First-principles data

[PBEsol ΔSCF on r²SCAN+rVV10 geometries] OH-terminated m-HfO2(-111) (terminal OH: 2.3 nm⁻², bridging OH: 2.3 nm⁻²), surface Hf atom (bonded to 6 O, and to O of the adsorbate; 1.6 Å below the adsorbate-free surface's top heavy atom) beside the adsorbed product of the step O-Zr(C5H5)(NMe2)2* + H2O → O-Zr(C5H5)(NMe2)(OH)* + HNMe2 (earlier: ZrCp(NMe2)3 binds at O-H and loses NMe2 as HNMe2), surface concentration Γ = 0.76 nm⁻² (remark: its lab check passed, but had no case like this; its calibration, in a metal, may not carry over; the product may have lower forms; less sure for a transition metal in a compound): Hf 4f7/2 binding energy (referenced to the vacuum level of the adsorbate-free surface, calibrated to one measured line) = 21.12 eV